Calculated properties

r2SCAN meta-GGA predicts that C2 N2 Nb3 Ti1 (space group Pmm2) (in the Nb3VC2N2 lattice) has a mean nearest-neighbor separation of 2.157 angstrom and an avg. NN distance at the Ti site (6 neighbors) of 2.175 angstrom.

HSE06 hybrid DFT predicts that In2 La2 N7 Sc3 (space group R3m) (in the Y2Sc3In2N7 lattice) has a calculated minimum direct band gap of 1.613 eV.

MS0 gives C1 Ti6 (space group P-31m) an E_form of -0.25 eV/atom.

PET-OMAD-S (machine-learned potential) predicts that As1 Sb1 Ti2 Zr2 (space group I4mm) has a lowest Γ-point phonon frequency excluding acoustic modes (imaginary reported as negative) of 91.26 1/cm.